Calculated properties

In2Al5Sb7 (R3m) was studied in MGGAC, where its electron effective mass equals 0.34 mₑ. Within HSE, KTlSn2Br6 (R3) is found to have an electron effective mass of 0.56 mₑ. Mg2PbGeP4 (I-4) was studied in GGA-PBEsol, where its electron effective mass equals 0.37 mₑ. Within GGA-PBEsol, Cs4HFBr2 (P2/m) is found to have an electron effective mass of 0.63 mₑ. TlMgRhI6 (P312) was studied in r2SCAN-L, where its electron effective mass equals 0.92 mₑ. Within LDA, ordered Mg0.4Zn0.4Cd0.2S0.4Te0.6 (Cm) is found to have an electron effective mass of 0.12 mₑ. ordered BiSI0.25Cl0.75 (P3m1) was studied in SOGGA, where its electron effective mass equals 0.46 mₑ. Hg2AlGa3Se4 (Cm) was studied in GGA-PBEsol (remark: doubtful), where its electron effective mass equals 0.32 mₑ. ordered AlP0.4As0.4Sb0.2 (R3m) was studied in HSE, where its electron effective mass equals 0.32 mₑ. NaAg3HfS4 (P-43m) was studied in LDA, where its electron effective mass equals 0.28 mₑ. ordered CaTe0.2Se0.8 (Immm) was studied in LMBJ (remark: doubtful), where its electron effective mass equals 0.46 mₑ. SrSF (C2/m) was studied in HSEsol+SOC, where its electron effective mass equals 2.07 mₑ. Within TM, Ga2SnTe (I-42d) is found to have an electron effective mass of 0.02 mₑ. ordered SnS0.25Se0.25Te0.5 (Pm) was studied in r²SCAN, where its electron effective mass equals 0.23 mₑ. Within r2SCAN+D3(BJ), ordered Ca2Si0.5Ge0.5O4 (F222) is found to have an electron effective mass of 0.46 mₑ. Within r2SCAN+D3(BJ)+SOC, K2BaSnI6 (R3) is found to have an electron effective mass of 0.90 mₑ. Within LDA, ordered In0.4Al0.4Ga0.2P0.8As0.2 (Imm2) is found to have an electron effective mass of 0.11 mₑ. CsCa2TaO5 (Immm) was studied in r2SCAN+D3(BJ)-ATM, where its electron effective mass equals 0.90 mₑ. Within HSE, MgLu2O4 (Imma) is found to have an electron effective mass of 0.38 mₑ. Within rev-vdW-DF2, Sb2S2Te (R3m) is found to have an electron effective mass of 0.40 mₑ. Ca2GeO4 (Pbam) was studied in r²SCAN, where its electron effective mass equals 0.41 mₑ. Within mTASK, HfPt2Se5Te (Cm) is found to have an electron effective mass of 0.97 mₑ. Within rev-vdW-DF2, ordered Rb0.5Cs0.5AgAuP (C2) is found to have an electron effective mass of 0.26 mₑ. Ga2SeSTe (Cc) was studied in WC (remark: doubtful), where its electron effective mass equals 0.39 mₑ. Al2Ge4O11 (P-1) was studied in rVV10, where its electron effective mass equals 0.41 mₑ. Within rVV10, CaPb2Br5Cl (Cm) is found to have an electron effective mass of 0.55 mₑ. Within r²SCAN, Sr3SbBr3 (Pm-3m) is found to have an electron effective mass of 0.40 mₑ. YScSb2O8 (I-4m2) was studied in mBJ, where its electron effective mass equals 0.58 mₑ. RbCd2BO3BrCl (R3) was studied in AM05, where its electron effective mass equals 0.50 mₑ. Within r²SCAN, Mg5Se2Te3 (I-4m2) is found to have an electron effective mass of 0.22 mₑ. Within BLYP, Ga3B2P5 (Imm2) is found to have an electron effective mass of 0.35 mₑ. Within WC, NaInBr4 (I-4) is found to have an electron effective mass of 1.14 mₑ.